Calculated properties

HSE06-D3(BJ) gives the band of the wag of NH2 bonded to Si (mixed with the motion of the slab's own bonds; 6 modes per cell) on β-Si3N4(10-10) with 4.5 NH2 and 4.5 NH per nm² (1.3 nm² cell) (remark: not checked against measurements; less sure, as it couples to atoms that were held) an out-of-plane IR intensity per cell of 190 km/mol.
DFT-PBEsol predicts that the band of the Si-O stretch of O bonded to Hf and Si (mixed with the Hf-O stretch of O bonded to Hf and Si; one mode per cell) at the reacting site after the step Hf-O-H* + ZnEt2 → Hf-O-ZnEt* + C2H6 (earlier: HfCl4 binds at O-H and loses Cl as HCl, then H2O replaces the grafted group's Cl with OH, releasing HCl (three times)) on OH-terminated α-cristobalite SiO2(101) with 4.9 single Si-OH groups per nm² (1.6 nm² cell) (remark: not checked against measurements; another conformer than in r2SCAN+rVV10; the product may have lower forms; rough, from few k-points) has an in-plane IR intensity per cell (x + y) of 84 km/mol.
rev-vdW-DF2 predicts that the band of the C-C stretch of CH bonded to two C and Cu (mixed with the C-C stretch of CH bonded to two C; the lower in wavenumber of 2 such; one mode per cell) at the reacting site after the step RuCp2 → Ru(C5H5)* + C5H5* on bare Cu(111) (0.9 nm² cell) (remark: not checked against measurements; the product may have lower forms) has an out-of-plane IR intensity per cell of 0.0 km/mol.
rev-vdW-DF2 gives the band of the antisymmetric deformation of CH3 bonded to Si (2 modes per cell) at the reacting site after the step SiH3CH3(g) → SiH3* + CH3* (at the two atoms of one dimer (bare Si and bare Si)) on otherwise H-covered Si(001)-2×1 (2.4 nm² cell) (remark: not checked against measurements; the product may have lower forms) an out-of-plane IR intensity per cell of 0.5 km/mol.
rev-vdW-DF2 predicts that the band of the O-H stretch of OH bonded to two Al (the lower in wavenumber of 2 such; one mode per cell) at the reacting site before the step O-H* + Si(nPr)Cl3 → O-Si(nPr)Cl2* + HCl on hydroxylated α-Al2O3(0001), with 15.3 bridging OH per nm² (1.4 nm² cell) (remark: not checked against measurements) has an out-of-plane IR intensity per cell of 6.2 km/mol.
r2SCAN+rVV10 gives the band of the rock of GeH3 bonded to Ge (2 modes per cell) at the reacting site after the step GeH4(g) → GeH3* + H* (at the two atoms of one dimer (bare Ge and bare Ge)) on bare Ge(001)-2×1 (2.6 nm² cell) (remark: not checked against measurements; the product may have lower forms) an out-of-plane IR intensity per cell of 0.8 km/mol.
r2SCAN+rVV10 predicts that the band of the skeletal bend at CH bonded to two C and Pt (mixed with the skeletal bend at C bonded to three C and Pt; the lower in wavenumber of 2 such; one mode per cell) at the reacting site after the step Pt(MeCp)Me3 → Pt(MeCp)Me2* + Me* on Ru(0001), with a quarter layer of O in hcp hollows (2×2) (1.0 nm² cell) (remark: not checked against measurements; the product may have lower forms) has an out-of-plane IR intensity per cell of 4.2 km/mol.
DFT-PBEsol predicts that the band of the antisymmetric deformation of CH3 bonded to Mo and Si (mixed with the umbrella of CH3 bonded to Mo and Si; the lower in wavenumber of 2 such; one mode per cell) at the reacting site after the step SiMe3(NMe2) → SiMe3* + NMe2* on bare Mo(110) surface (1.1 nm² cell) (remark: not checked against measurements; the product may have lower forms) has an out-of-plane IR intensity per cell of 0.0 km/mol.